Simulation summary

intermediate in the aqueous cleavage of the Si-Br bond of Si(SiH3)3-Br (a cluster model of silicon after a halogen's etch) by HF2⁻, no further explicit waters, etchant at 1 mol/L, associative path; at this point: adduct by ωB97M-V/SMD//B3LYP-D4 -> Si–Br(leaving group) Wiberg bond index 0.27, IAO partial charge of the central Si 0.42 e, IAO partial charge of the leaving bromine atom -0.68 e, Wiberg bond order of the new Si–F bond 0.43